## a C dangling bond (backed by three C, a C on a Si site of the top layer) near the interface of SiO2 on the polar faces of 4H-SiC (model 4), 0.9 Å into the 4H-SiC from interface 1, the Si face, (0001), of 4H-SiC against SiO2, total charge 0, reaction: C-H + HF → C-F + H2
HISS results
remark: one path at one site in one model; an end point may not be fully relaxed; not checked against measurements
initial-state energy relative to the isolated neutral passivated site and gas-phase HF: 0.25 eV
energy of the final configuration relative to an isolated uncharged passivated centre and one HF molecule in vacuum: 1.34 eV
reaction energy for infinitely separated reactants and products: 1.11 eV

## gaseous RhCl(PF3), name: chloro(trifluorophosphine)rhodium
ωB97M-V//ωB97X-D3(BJ) results
remark: not checked against measurements; a ground state's spin is unsure
VIE: 9.73 eV
adiabatic ionisation energy: 8.68 eV
vertical electron affinity: 2.69 eV
EA_adiab: 3.04 eV

## Ru (0001), bare, reaction Ru(cymene)(chd) → Ru(cymene)* + chd* (Ru(cymene)(chd) = (1,3-cyclohexadiene)(p-cymene)ruthenium) at a full inhibitor layer of bis(dimethylamino)dimethylsilane (bound by SiMe2(NMe2)2 → SiC6H17N2* + ½ H2; 1.9 per nm²), surface cell area 1.57 nm², p = 10 Pa
transition-state theory on r²SCAN+rVV10 results
remark: not checked against measurements; from a constrained structure, not a true saddle; the final products' energy is unknown; the inhibitors move aside, over an unknown barrier; the top may be a constrained point on the way into the layer; with estimated vibrations
log10 of the site-normalised net rate (s⁻¹) at 150 °C, parallel reactions not considered: -43.9
log10 of the site-normalised net rate (s⁻¹) at 250 °C, parallel reactions not considered: -36.1
log10 of the site-normalised net rate (s⁻¹) at 350 °C, parallel reactions not considered: -30.7

## amorphous Si3N4 with 4.3 NH2 and 4.3 NH per nm², reaction RuO4 → RuO4* (in which the surface's Si-N bond parts) at a full inhibitor layer of butyltrihydroxysilane (bound by Si(nBu)(OH)3 + NH2* → SiC4H11O3* + NH3; 3.4 per nm²), 1.16 nm² cell
rev-vdW-DF2//r²SCAN+rVV10 results
remark: not checked against measurements; a structure isn't fully relaxed; from a constrained structure, not a true saddle; its edge-sharing tetrahedra may be unusually reactive; its electronic state is in doubt; one patch of a glass that a learned potential made; the slab has a lower form
transition-state level, with the zero of energy at the separated reactants: 3.02 eV
energy barrier with respect to the adsorbed state: 3.34 eV
ΔE‡ shift of the TS level by the inhibitor (inhibited − uninhibited, best site on each): 2.70 eV

## two-atom system of uncharged As and Ru in free space, head-on approach along the lowest potential curve found, at the stated c.m. energy
scalar-relativistic LDA results
remark: not checked against measurements
minimum interatomic separation R_min in a collision at 1000 eV: 0.624 angstrom
minimum interatomic separation R_min in a collision at 3000 eV: 0.4523 angstrom

## amorphous In-Ga-O with In:Ga = 3:1, O atom (bonded to 1 In and 2 Ga; to 2 In and 1 Ga without the defect; 2.91 Å from the defect) at an O vacancy holding one H (charge -1; as H on metal; the missing O was bonded to 3 In and 1 Ga; nearest metals In at 2.1 Å, Ga at 2.2 Å, In at 2.5 Å, In at 2.7 Å and In at 3.7 Å)
r2SCAN results
remark: not checked against measurements; a learned potential made the glass; it may ionize in a larger cell; metals trap two of the electrons, and in HSE06 such forms are almost never as stable as charge +1; without the cell's charged background, about 0.2 eV higher per unit of positive charge; with the core hole its sign may differ
initial-state oxygen 1s core-electron binding energy minus its mean value in the film without defects: 0.37 eV
ΔE_B(O 1s, initial state) with respect to the same site in the defect-free cell: 0.43 eV

## free-standing monolayer 1H-MoS2 with one S vacancy in the upper face, at 6% biaxial tension, supercell containing 80 atoms, periodic in-plane
r²SCAN+rVV10 results
highest filled level relative to the vacuum (upper face): -5.76 eV
lowest empty level relative to the vacuum (upper face): -5.29 eV

## zinc-blende GaSb [F-43m], As interstitial
r²SCAN+rVV10 with HSE06 band edges + a polaron self-interaction correction results
remark: an unsure finite-size correction; a lower state may be missing; spin-orbit coupling matters here, and is left out; may be too deep; a charge may not be stable
(+1/0) thermodynamic transition level above the valence band edge: 0.51 eV
(+1/0) thermodynamic transition level below the conduction band edge: 0.37 eV
(0/−1) thermodynamic transition level above the valence band edge: 0.52 eV
(0/−1) thermodynamic transition level below the conduction band edge: 0.36 eV

## Si3W5 [I4/mcm], W vacancy defect, Wyckoff position 16k, occupied by W
PBEsol + dilute-defect thermodynamics results
remark: not checked against measurements
effective defect formation energy in the stoichiometric compound at low temperature: 1.42 eV

## C [Fd-3m], H on C's site, charge -1, 2 unpaired electrons, H relaxed off the site, no free-carrier scattering, 1e20 defects/cm³
PBEsol (partly with r²SCAN force constants) + T-matrix and Boltzmann transport results
remark: the same calculation in r2SCAN missed its lab check on dopants that give free carriers; leaves out scattering by the defect's spin or reorientation; from a small supercell, whose images affect the defect strongly
lattice thermal conductivity at 300 K with defect scattering from the mass difference only: 1650 W m-1 K-1
κ_lat at 300 K with the defect modeled as a pure force-constant perturbation: 724 W m-1 K-1

## NTa2 [P-3m1], randomly placed Si atoms on Ta sites, 12.1 defects per 100 lattice sites, i.e. 18% of the Ta sublattice
PBEsol results
remark: the lattice partly rebuilt itself on relaxing; a cell changed shape, which a film might not allow
atomic RMSD from ideal lattice sites: 0.31 angstrom
largest principal strain against the perfect crystal at equal volume (in any cell, uncertain by up to 2 points): 4.5 %

## cubic diamond (Fd-3m) with 1.56% substitution of C by N (dopant density 2.8×10²¹ cm⁻³), periodic doping, neutral charge state, lattice vectors held at pristine r2SCAN values, 3m symmetry at the dopant, SOC off
r2SCAN results
remark: not checked against measurements
net magnetisation per impurity atom: 1 μ_B
local magnetization on N: 0.17 μ_B
mag. moment on the atoms bonded to N: 0.41 μ_B

## melt-quenched amorphous InGaZnO4 (quench rate 3 K/ps), Ga atom (bonded to 5 O; 3.26 Å from the defect) at interstitial H (charge -1; as a hydroxyl; nearest metals Zn at 2.4 Å, Ga at 2.5 Å, In at 2.6 Å, In at 2.7 Å and Zn at 3.0 Å)
LAK on r²SCAN geometries results
remark: such values missed their lab check; a learned potential made the glass; it may ionize in a larger cell; metals trap two of the electrons, and in HSE06 such forms are almost never as stable as charge +1; includes a lasting rearrangement of the glass
⁷¹Ga NMR quadrupolar coupling parameter C_Q: -19.7 MHz

## bixbyite In2O3 [Ia-3], Te on O's site, charge 0
r2SCAN results
remark: such values missed their lab check
initial-state O 1s core-level binding energy shift relative to the pristine crystal for an atom 3.4 Å from the defect center: 0.08 eV
initial-state O 1s core-level binding energy shift relative to the pristine crystal for an atom 3.5 Å from the defect center: -0.04 eV
initial-state O 1s core-level binding energy shift relative to the pristine crystal for an atom 3.6 Å from the defect center: 0.08 eV
initial-state O 1s core-level binding energy shift relative to the pristine crystal for an atom 4.3 Å from the defect center: 0.33 eV
initial-state O 1s core-level binding energy shift relative to the pristine crystal for an atom 4.4 Å from the defect center: 0.35 eV
initial-state O 1s core-level binding energy shift relative to the pristine crystal for an atom 4.6 Å from the defect center: 0.31 eV

## Si(100)-(2×1), with one NH2 and one H on each dimer, and every NH2 on the same side of the row, surface N atom (bonded to 2 H and Si, and to Al of the adsorbate; donating an H bond to N; 0.1 Å below the adsorbate-free surface's top heavy atom) beside intact adsorbed AlCl3, coverage 0.85 per nm²
r²SCAN on r²SCAN+rVV10 geometries results
net Bader charge of the nitrogen atom in the ground state: -1.75 e
Bader atomic charge q(N) in the core-hole final state, hole charge counted: -1.51 e

## amorphous InGaZnO_x (In/Ga/Zn molar ratio 4/1/1), O atom (bonded to 2 In and 2 Ga at 1.88 to 2.63 Å), defect-free, melt-quenched sample 2
HSE06 on r²SCAN geometries results
remark: such values missed their lab check; a learned potential made the glass
¹⁷O NMR quadrupolar coupling parameter C_Q: 4.18 MHz